crystal, symmetry, method, result
Ir₂La₆PtRu, "R3, no. 146", r2SCAN, mean Bader basin volume (La) 27.5 Å³; mean Bader basin volume (Ru) 32.2 Å³; mean Bader basin volume (Ir) 34.4 Å³; mean Bader basin volume (Pt) 34.5 Å³
AsCu₅Sn, "P4/mmm, no. 123", r2SCAN, mean Bader basin volume (Cu) 13.0 Å³; mean Bader basin volume (Sn) 18.8 Å³; mean Bader basin volume (As) 18.0 Å³
GaIn₇, "Fm3̄m, no. 225", r2SCAN, mean Bader basin volume (In) 25.5 Å³; mean Bader basin volume (Ga) 23.4 Å³
IrPd₂Sc₃, "Cmmm, no. 65", r2SCAN, mean Bader basin volume (Sc) 10.4 Å³; mean Bader basin volume (Ir) 26.2 Å³; mean Bader basin volume (Pd) 23.6 Å³